Computed values

defect chalcopyrite zinc aluminum selenide
functional: r2SCAN
phonon thermal conductivity κ$_{ph}$ in the direction where it is highest, from the Boltzmann equation with r2SCAN at 300 K: 10.68 W m⁻¹ K⁻¹

Ga4GeSb2Se (I-42m)
functional: r2SCAN
phonon thermal conductivity κ$_{ph}$ in the direction where it is highest, from the Boltzmann equation with r2SCAN at 300 K: 9.15 W m⁻¹ K⁻¹
lattice contribution to the thermal conductivity at 300 K (directional average, single isotope per element, r2SCAN + BTE): 9.01 W m⁻¹ K⁻¹
four-phonon contribution to the total scattering rate of heat-carrying phonons at 300 K (BTE, r2SCAN): 10.0 %
phonon mean free path at 50% cumulative lattice thermal conductivity at 300 K (BTE, r2SCAN): 90.8 nm
BTE-calculated LTC along the a axis at 300 K using r2SCAN: 9.15 W m⁻¹ K⁻¹
b-axis lattice thermal conductivity at 300 K from the Boltzmann transport equation with r2SCAN: 9.15 W m⁻¹ K⁻¹

β-magnesium arsenide (P$\bar{3}$m1)
functional: r2SCAN
phonon thermal conductivity κ$_{ph}$ in the direction where it is highest, from the Boltzmann equation with r2SCAN at 300 K: 2.12 W m⁻¹ K⁻¹

wolframite indium niobate
functional: r2SCAN
phonon thermal conductivity κ$_{ph}$ in the direction where it is highest, from the Boltzmann equation with r2SCAN at 300 K: 12.30 W m⁻¹ K⁻¹

sodium zinc orthosilicate (Pc), temperature: 300
functional: r2SCAN
phonon thermal conductivity κ$_{ph}$ in the direction where it is highest, from the Boltzmann equation with r2SCAN at 300 K: 6.66 W m⁻¹ K⁻¹
lattice contribution to the thermal conductivity at 300 K (directional average, single isotope per element, r2SCAN + BTE): 5.34 W m⁻¹ K⁻¹
four-phonon contribution to the total scattering rate of heat-carrying phonons at 300 K (BTE, r2SCAN): 11.7 %
phonon mean free path at 50% cumulative lattice thermal conductivity at 300 K (BTE, r2SCAN): 56.5 nm
BTE-calculated LTC along the a axis at 300 K using r2SCAN: 5.14 W m⁻¹ K⁻¹
b-axis lattice thermal conductivity at 300 K from the Boltzmann transport equation with r2SCAN: 4.15 W m⁻¹ K⁻¹

Mg$_{6}$SiO$_{8}$ (Fm$\bar{3}$m)
functional: r2SCAN
phonon thermal conductivity κ$_{ph}$ in the direction where it is highest, from the Boltzmann equation with r2SCAN at 300 K: 17.00 W m⁻¹ K⁻¹
r2SCAN isotope effect P = (κ$_{pure}$ − κ$_{nat}$)/κ$_{nat}$ on the lattice thermal conductivity at 300 K: 3.3 %

SrGeSe$_{2}$ (Pmc2$_{1}$)
functional: r2SCAN+rVV10
phonon thermal conductivity κ$_{ph}$ in the direction where it is highest, from the Boltzmann equation with r2SCAN at 300 K: 3.02 W m⁻¹ K⁻¹

matlockite-type neodymium oxychloride
functional: r2SCAN
phonon thermal conductivity κ$_{ph}$ in the direction where it is highest, from the Boltzmann equation with r2SCAN at 300 K: 7.78 W m⁻¹ K⁻¹

Cu3In3SiSe8 (P-4)
functional: r2SCAN
phonon thermal conductivity κ$_{ph}$ in the direction where it is highest, from the Boltzmann equation with r2SCAN at 300 K: 4.31 W m⁻¹ K⁻¹

huntite-type yttrium gallium borate
functional: r2SCAN
phonon thermal conductivity κ$_{ph}$ in the direction where it is highest, from the Boltzmann equation with r2SCAN at 300 K: 6.07 W m⁻¹ K⁻¹

zinc-blende AlAs (F-43m)
functional: r2SCAN+rVV10
phonon thermal conductivity κ$_{ph}$ in the direction where it is highest, from the Boltzmann equation with r2SCAN at 300 K: 100.20 W m⁻¹ K⁻¹
increase in lattice thermal conductivity on isotopic purification at 300 K (dispersion-corrected r2SCAN): 0 %

CuIn$_{3}$P$_{2}$S$_{2}$ (P$\bar{4}$m2), temperature: 300
functional: r2SCAN
phonon thermal conductivity κ$_{ph}$ in the direction where it is highest, from the Boltzmann equation with r2SCAN at 300 K: 8.71 W m⁻¹ K⁻¹
lattice contribution to the thermal conductivity at 300 K (directional average, single isotope per element, r2SCAN + BTE): 7.98 W m⁻¹ K⁻¹
four-phonon contribution to the total scattering rate of heat-carrying phonons at 300 K (BTE, r2SCAN): 19.4 %
phonon mean free path at 50% cumulative lattice thermal conductivity at 300 K (BTE, r2SCAN): 145.5 nm
BTE-calculated LTC along the a axis at 300 K using r2SCAN: 8.71 W m⁻¹ K⁻¹
b-axis lattice thermal conductivity at 300 K from the Boltzmann transport equation with r2SCAN: 8.71 W m⁻¹ K⁻¹

aluminum tantalate (C2/m)
functional: r2SCAN
phonon thermal conductivity κ$_{ph}$ in the direction where it is highest, from the Boltzmann equation with r2SCAN at 300 K: 23.00 W m⁻¹ K⁻¹

Y$_{2}$ZrO$_{5}$ (P2$_{1}$/c), temperature: 300
functional: r2SCAN
phonon thermal conductivity κ$_{ph}$ in the direction where it is highest, from the Boltzmann equation with r2SCAN at 300 K: 2.12 W m⁻¹ K⁻¹
lattice contribution to the thermal conductivity at 300 K (directional average, single isotope per element, r2SCAN + BTE): 1.76 W m⁻¹ K⁻¹
four-phonon contribution to the total scattering rate of heat-carrying phonons at 300 K (BTE, r2SCAN): 18.8 %
phonon mean free path at 50% cumulative lattice thermal conductivity at 300 K (BTE, r2SCAN): 8.5 nm
BTE-calculated LTC along the a axis at 300 K using r2SCAN: 1.50 W m⁻¹ K⁻¹
b-axis lattice thermal conductivity at 300 K from the Boltzmann transport equation with r2SCAN: 2.12 W m⁻¹ K⁻¹

CaPbTe$_{2}$ (R$\bar{3}$m), temperature: 300
functional: r2SCAN
phonon thermal conductivity κ$_{ph}$ in the direction where it is highest, from the Boltzmann equation with r2SCAN at 300 K: 1.40 W m⁻¹ K⁻¹
lattice contribution to the thermal conductivity at 300 K (directional average, single isotope per element, r2SCAN + BTE): 1.38 W m⁻¹ K⁻¹
four-phonon contribution to the total scattering rate of heat-carrying phonons at 300 K (BTE, r2SCAN): 15.6 %
phonon mean free path at 50% cumulative lattice thermal conductivity at 300 K (BTE, r2SCAN): 15.6 nm
BTE-calculated LTC along the a axis at 300 K using r2SCAN: 1.36 W m⁻¹ K⁻¹
b-axis lattice thermal conductivity at 300 K from the Boltzmann transport equation with r2SCAN: 1.36 W m⁻¹ K⁻¹

Tb$_{2}$Hf$_{2}$O$_{5}$Se$_{2}$ (I4/mmm)
functional: r2SCAN
phonon thermal conductivity κ$_{ph}$ in the direction where it is highest, from the Boltzmann equation with r2SCAN at 300 K: 6.70 W m⁻¹ K⁻¹